Computed values

| Crystal | Case | Functional | Remark | Initial-state O 1s core-level shift (CLS) from the mean O binding energy in the defect-free film [eV] | Change in the atom's initial-state O 1s binding energy on introducing the defect [eV] |
|---|---|---|---|---|---|
| amorphous InGaZnO4 | O atom (bonded to 3 In and 1 Ga; to 2 In and 1 Ga without the defect; 3.14 Å from the defect) at an O vacancy holding two H (charge 0; as one H on metal and a hydroxyl; the missing O was bonded to 3 In; nearest metals In at 2.0 Å, In at 2.1 Å, In at 2.3 Å, Zn at 3.0 Å and Zn at 3.2 Å) | r2SCAN meta-GGA | not checked against measurements; a learned potential made the glass; it may ionize in a larger cell; includes a lasting rearrangement of the glass; with the core hole its sign may differ | 0.64 | 0.44 |